Calculated properties

compound, space group, functional, total-energy difference E − E_I-42d [meV per atom]
4H-SnS2, P63mc, LDA, -117.7
stishovite (SiO2), P42/mnm, non-SCC DFTB (tight binding), 163.1